[LAK + Boltzmann transport with a constant mean free path] YNiGe in Pnma, r2SCAN structure, axes b < a < c (remark: the same calculation in r2SCAN missed its lab check): normal Hall coefficient at 295 K (low field along a, negative for n-type conduction) = 4.49 ×10⁻¹⁰ m³/C, weak-field ordinary Hall coefficient at 295 K with the magnetic field along the b axis = 0.083 ×10⁻¹⁰ m³/C, low-field ordinary Hall coeff. (295 K, B ∥ c, n-type negative) = 2.94 ×10⁻¹⁰ m³/C, direction-averaged ordinary low-field Hall coefficient R_H at 295 K (negative for electrons) = 2.51 ×10⁻¹⁰ m³/C
[LAK + Boltzmann transport with a constant relaxation time] Rh2Ge in Pnma, r2SCAN structure, axes b < a < c (remark: the same calculation in r2SCAN missed its lab check on Hall coefficients for a constant mean free path): normal Hall coefficient at 295 K (low field along a, negative for n-type conduction) = 2.12 ×10⁻¹⁰ m³/C, weak-field ordinary Hall coefficient at 295 K with the magnetic field along the b axis = -1.40 ×10⁻¹⁰ m³/C, low-field ordinary Hall coeff. (295 K, B ∥ c, n-type negative) = -4.80 ×10⁻¹⁰ m³/C, direction-averaged ordinary low-field Hall coefficient R_H at 295 K (negative for electrons) = -1.36 ×10⁻¹⁰ m³/C
[r2SCAN + Boltzmann transport with a constant mean free path] Y2Ni3Si5 in Ibam, r2SCAN structure, axes c < a < b (remark: this method missed its lab check): normal Hall coefficient at 295 K (low field along a, negative for n-type conduction) = 5.86 ×10⁻¹⁰ m³/C, weak-field ordinary Hall coefficient at 295 K with the magnetic field along the b axis = 9.84 ×10⁻¹⁰ m³/C, low-field ordinary Hall coeff. (295 K, B ∥ c, n-type negative) = 11.0 ×10⁻¹⁰ m³/C, direction-averaged ordinary low-field Hall coefficient R_H at 295 K (negative for electrons) = 8.90 ×10⁻¹⁰ m³/C
[HSE06 + Boltzmann transport with a constant relaxation time] tetragonal HfCuGe₂ in P4/nmm, No. 129, r2SCAN structure (remark: the same calculation in r2SCAN missed its lab check on Hall coefficients for a constant mean free path): normal Hall coefficient at 295 K (low field along a, negative for n-type conduction) = 3.63 ×10⁻¹⁰ m³/C, low-field ordinary Hall coeff. (295 K, B ∥ c, n-type negative) = 0.458 ×10⁻¹⁰ m³/C, direction-averaged ordinary low-field Hall coefficient R_H at 295 K (negative for electrons) = 2.58 ×10⁻¹⁰ m³/C
[HSE06 + Boltzmann transport with a constant mean free path] TiRuSi in Pnma, r2SCAN structure, axes b < a < c (remark: the same calculation in r2SCAN missed its lab check; its Fermi surface is small, so slight doping could change this greatly; the mean Hall coefficient's sign depends on the scattering that is assumed): normal Hall coefficient at 295 K (low field along a, negative for n-type conduction) = 101 ×10⁻¹⁰ m³/C, weak-field ordinary Hall coefficient at 295 K with the magnetic field along the b axis = 35.0 ×10⁻¹⁰ m³/C, low-field ordinary Hall coeff. (295 K, B ∥ c, n-type negative) = -107 ×10⁻¹⁰ m³/C, direction-averaged ordinary low-field Hall coefficient R_H at 295 K (negative for electrons) = 9.43 ×10⁻¹⁰ m³/C
[PBEsol + Boltzmann transport with a constant mean free path] hexagonal ZrIrSn in P6̄2m, No. 189, r2SCAN structure (remark: the same calculation in r2SCAN missed its lab check; so anisotropic that a polycrystal's value can lie far from the mean; numerically unsure, as it hardly conducts in one direction): normal Hall coefficient at 295 K (low field along a, negative for n-type conduction) = 14.4 ×10⁻¹⁰ m³/C, low-field ordinary Hall coeff. (295 K, B ∥ c, n-type negative) = 111 ×10⁻¹⁰ m³/C, direction-averaged ordinary low-field Hall coefficient R_H at 295 K (negative for electrons) = 46.7 ×10⁻¹⁰ m³/C
[r2SCAN+SOC + Boltzmann transport with a constant mean free path] triclinic RhBi₂ in P1̄, No. 2, r2SCAN structure, axes a < b < c (remark: the same calculation in r2SCAN missed its lab check; without dispersion, so weakly bound layers or chains may lie too far apart; a component's sign depends on the scattering that is assumed): direction-averaged ordinary low-field Hall coefficient R_H at 295 K (negative for electrons) = 43.8 ×10⁻¹⁰ m³/C
[r2SCAN+SOC + Boltzmann transport with a constant relaxation time] B20 PtAl in P213, r2SCAN structure (remark: the same calculation in r2SCAN missed its lab check on Hall coefficients for a constant mean free path): ordinary low-field Hall coefficient R_H at 295 K (negative for electrons) = 3.46 ×10⁻¹⁰ m³/C
[r2SCAN + Boltzmann transport with electron-phonon scattering] Cu2HfIn in Fm-3m (remark: this method missed its lab check on Hall coefficients for a constant mean free path): ordinary low-field Hall coefficient R_H at 295 K (negative for electrons) = -2.77 ×10⁻¹⁰ m³/C, μ_Hall (T = 295 K, e-ph scattering only) = 22 cm2/V·s
[r2SCAN + Boltzmann transport with a constant relaxation time] orthorhombic SrAg in Pnma, No. 62, r2SCAN structure, axes b < c < a (remark: this method missed its lab check on Hall coefficients for a constant mean free path): normal Hall coefficient at 295 K (low field along a, negative for n-type conduction) = 3.62 ×10⁻¹⁰ m³/C, weak-field ordinary Hall coefficient at 295 K with the magnetic field along the b axis = -1.92 ×10⁻¹⁰ m³/C, low-field ordinary Hall coeff. (295 K, B ∥ c, n-type negative) = 1.61 ×10⁻¹⁰ m³/C, direction-averaged ordinary low-field Hall coefficient R_H at 295 K (negative for electrons) = 1.10 ×10⁻¹⁰ m³/C
[r2SCAN + Boltzmann transport with a constant mean free path] C15 TaV₂, r2SCAN structure (remark: this method missed its lab check): ordinary low-field Hall coefficient R_H at 295 K (negative for electrons) = 2.81 ×10⁻¹⁰ m³/C
[PBEsol + Boltzmann transport with a constant mean free path] LuCd3 in Cmcm, r2SCAN structure, axes c < a < b (remark: the same calculation in r2SCAN missed its lab check; the mean Hall coefficient's sign depends on the scattering that is assumed): normal Hall coefficient at 295 K (low field along a, negative for n-type conduction) = -0.817 ×10⁻¹⁰ m³/C, weak-field ordinary Hall coefficient at 295 K with the magnetic field along the b axis = 0.390 ×10⁻¹⁰ m³/C, low-field ordinary Hall coeff. (295 K, B ∥ c, n-type negative) = 2.10 ×10⁻¹⁰ m³/C, direction-averaged ordinary low-field Hall coefficient R_H at 295 K (negative for electrons) = 0.557 ×10⁻¹⁰ m³/C
[r2SCAN + Boltzmann transport with a constant relaxation time] cubic YHg in Pm3̄m, No. 221, r2SCAN structure (remark: this method missed its lab check on Hall coefficients for a constant mean free path; the mean Hall coefficient's sign depends on the scattering that is assumed): ordinary low-field Hall coefficient R_H at 295 K (negative for electrons) = -0.728 ×10⁻¹⁰ m³/C
[LAK + Boltzmann transport with a constant relaxation time] β-MoNi₄, r2SCAN structure (remark: the same calculation in r2SCAN missed its lab check on Hall coefficients for a constant mean free path): normal Hall coefficient at 295 K (low field along a, negative for n-type conduction) = 3.62 ×10⁻¹⁰ m³/C, low-field ordinary Hall coeff. (295 K, B ∥ c, n-type negative) = 0.966 ×10⁻¹⁰ m³/C, direction-averaged ordinary low-field Hall coefficient R_H at 295 K (negative for electrons) = 2.73 ×10⁻¹⁰ m³/C
[HSE06 + Boltzmann transport with a constant relaxation time] hexagonal La₃HfBi₅ in P6₃/mcm, No. 193, r2SCAN structure (remark: the same calculation in r2SCAN missed its lab check on Hall coefficients for a constant mean free path; without dispersion, so weakly bound layers or chains may lie too far apart; so anisotropic that a polycrystal's value can lie far from the mean): normal Hall coefficient at 295 K (low field along a, negative for n-type conduction) = 11.2 ×10⁻¹⁰ m³/C, low-field ordinary Hall coeff. (295 K, B ∥ c, n-type negative) = -2.95 ×10⁻¹⁰ m³/C, direction-averaged ordinary low-field Hall coefficient R_H at 295 K (negative for electrons) = 6.49 ×10⁻¹⁰ m³/C
[r2SCAN + Boltzmann transport with a constant mean free path] Pt3Ga7 in Im-3m, r2SCAN structure (remark: this method missed its lab check; the mean Hall coefficient's sign depends on the scattering that is assumed): ordinary low-field Hall coefficient R_H at 295 K (negative for electrons) = 2.66 ×10⁻¹⁰ m³/C